First-principles data

orthorhombic AlGa₃Nb₄ (space group Pmm2); r2SCAN+SOC; density of states within about 0.2 eV of the Fermi energy: 0.259 states/eV per atom
trigonal C₂HfTi₂ (space group P3m1), P = 10 GPa; DFT-PBEsol; density of states within about 0.2 eV of the Fermi energy: 0.327 states/eV per atom
tetragonal AuGa₆La (space group P4/mmm), ε_biax = +3% in the (001) plane; DFT-r2SCAN; density of states within about 0.2 eV of the Fermi energy: 0.266 states/eV per atom; elastic strain energy: 14.25 meV/atom; average in-plane stress (tensile positive): 3.722 GPa
monoclinic CuS₂SeSi (space group C2/m), ε_biax = +2.4% in the (001) plane; r2SCAN+rVV10; density of states within about 0.2 eV of the Fermi energy: 0.627 states/eV per atom
Mo3Ga2 (space group P4/mbm); LAK; density of states within about 0.2 eV of the Fermi energy: 0.698 states/eV per atom
cubic Ba₂RhSe₆Sr (space group Fm-3m); DFT-r2SCAN; density of states within about 0.2 eV of the Fermi energy: 1.036 states/eV per atom; spin polarisation of the electronic states near the Fermi level: -44.24 %; maximum local spin moment: 0.414 μ_B
rhombohedral Ge₃Sn (space group R3m), P = 0.5 GPa; DFT-PBEsol; density of states within about 0.2 eV of the Fermi energy: 0.062 states/eV per atom
orthorhombic Hf₂IrMn₃Ti₂ (space group Pmmm), ε_biax = +0.8% in the (100) plane; DFT-PBEsol; density of states within about 0.2 eV of the Fermi energy: 0.798 states/eV per atom; spin polarisation of the electronic states near the Fermi level: -41.91 %; maximum local spin moment: 0.594 μ_B; elastic strain energy: 2.095 meV/atom; average in-plane stress (tensile positive): 2.831 GPa
CsCl-type RuV, +2.4% strain along the [111] axis, no transverse cell relaxation; DFT (LDA); density of states within about 0.2 eV of the Fermi energy: 1.671 states/eV per atom; mean Fermi velocity ⟨vF⟩: 2.989 10⁵ m/s; elastic strain energy: 9.812 meV/atom; uniaxial stress (tension positive): 9.607 GPa
tetragonal Mg₅Zr₄ (space group I4/mmm), ε_biax = +2% in the (110) plane; DFT-r2SCAN; density of states within about 0.2 eV of the Fermi energy: 0.623 states/eV per atom; elastic strain energy: 4.727 meV/atom; average in-plane stress (tensile positive): 1.604 GPa
rhombohedral InNb₃Ru₄ (space group R-3m), ε_biax = +1.5% in the (0001) plane; rMS-RPBEl; density of states within about 0.2 eV of the Fermi energy: 1.099 states/eV per atom
tetragonal CoRu₄Zr₅ (space group P4/mmm), P = 12 GPa; DFT-PBEsol (remark: doubtful); density of states within about 0.2 eV of the Fermi energy: 0.439 states/eV per atom
BaIr2BAs (space group I4mm), +3.6% shear strain between [110] and [001]; DFT-PBEsol; density of states within about 0.2 eV of the Fermi energy: 0.275 states/eV per atom; elastic strain energy: 3.280 meV/atom; shearing stress: 1.550 GPa
tetragonal Ga₅LaY₄ (space group P4/mmm); TASK; density of states within about 0.2 eV of the Fermi energy: 0.386 states/eV per atom
orthorhombic Sb₂Sc₃Se (space group Immm); r2SCAN+SOC; density of states within about 0.2 eV of the Fermi energy: 0.370 states/eV per atom
tetragonal Fe₂SiZn (space group P4/mmm), +4.5% strain along the [001] axis, no transverse cell relaxation; LDA (VWN); density of states within about 0.2 eV of the Fermi energy: 0.994 states/eV per atom; mean Fermi velocity ⟨vF⟩: 2.642 10⁵ m/s; spin polarisation of the electronic states near the Fermi level: -60.29 %; maximum local spin moment: 0.728 μ_B
monoclinic Ag₄Au₅Zn (space group P2/m), under uniaxial strain of -0.5% in the [100] direction; MGGAC; density of states within about 0.2 eV of the Fermi energy: 0.265 states/eV per atom
cubic Ba₂IrPtSe₆ (space group Fm-3m), P = 2 GPa; DFT-r2SCAN; density of states within about 0.2 eV of the Fermi energy: 1.079 states/eV per atom
tetragonal Co₅NbNiTa (space group P4/mmm); DFT (LDA); density of states within about 0.2 eV of the Fermi energy: 0.973 states/eV per atom
epsilon-nickel nitride, +1% strain along the [1-100] axis, no transverse cell relaxation; DFT-PBEsol; density of states within about 0.2 eV of the Fermi energy: 0.606 states/eV per atom; elastic strain energy: 0.969 meV/atom; uniaxial stress (tension positive): 3.167 GPa
tetragonal Cd₈NbTi (space group P4/m), same cell size and shape as TiNbAu₈; DFT-r2SCAN; density of states within about 0.2 eV of the Fermi energy: 0.573 states/eV per atom; spin polarisation of the electronic states near the Fermi level: 23.68 %; maximum local spin moment: 1.438 μ_B
1T-vanadium ditelluride (space group P-3m1), under uniaxial strain of +0.5% in the [0001] direction; rev-vdW-DF2; density of states within about 0.2 eV of the Fermi energy: 0.737 states/eV per atom; mean Fermi velocity ⟨vF⟩: 2.875 10⁵ m/s; spin polarisation of the electronic states near the Fermi level: 5.39 %; maximum local spin moment: 0.782 μ_B; orbital contribution to the magnetic moment of the most magnetic element: -0.010 μ_B; elastic strain energy: 0.045 meV/atom
rhombohedral As₄Te₃ (space group R-3m); HSE06+D3(BJ); density of states within about 0.2 eV of the Fermi energy: 0.064 states/eV per atom
tetragonal AgPd₃Sc₂ (space group P4mm), ε_biax = +1% in the (001) plane; DFT-PBEsol; density of states within about 0.2 eV of the Fermi energy: 0.608 states/eV per atom; elastic strain energy: 1.543 meV/atom; average in-plane stress (tensile positive): 1.548 GPa
trigonal AsCuPZr₂ (space group P3m1), P = 7.5 GPa; DFT-PBEsol; density of states within about 0.2 eV of the Fermi energy: 0.487 states/eV per atom
orthorhombic Pb₃Si₂Sn₅ (space group Imm2), ε_biax = -3% in the (010) plane; DFT-r2SCAN; density of states within about 0.2 eV of the Fermi energy: 0.134 states/eV per atom; average in-plane stress (tensile positive): -2.381 GPa
rhombohedral Al₂C₃W₅ (space group R-3m); DFT-r2SCAN; density of states within about 0.2 eV of the Fermi energy: 0.603 states/eV per atom
hexagonal SnYZn (space group P6₃/mmc), ε_biax = +0.5% in the (0001) plane; DFT-PBEsol; density of states within about 0.2 eV of the Fermi energy: 0.457 states/eV per atom; elastic strain energy: 0.586 meV/atom; average in-plane stress (tensile positive): 0.676 GPa
tetragonal Au₂Cd₃Pt (space group P4/mmm); DFT (LDA); density of states within about 0.2 eV of the Fermi energy: 0.320 states/eV per atom
monoclinic AgAu₄Sb (space group C2/m); DFT-PBEsol; density of states within about 0.2 eV of the Fermi energy: 0.338 states/eV per atom
orthorhombic BaMn₂NP (space group Cmcm); DFT-r2SCAN (remark: not the ground state; doubtful: it relaxed to a cell whose proportions differ from the given one's by over 8%); density of states within about 0.2 eV of the Fermi energy: 0.555 states/eV per atom; spin polarisation of the electronic states near the Fermi level: -41.96 %; maximum local spin moment: 4.227 μ_B
D022 vanadium trialuminide (space group I4/mmm); r2SCAN-L; density of states within about 0.2 eV of the Fermi energy: 0.232 states/eV per atom; mean Fermi velocity ⟨vF⟩: 1.985 10⁵ m/s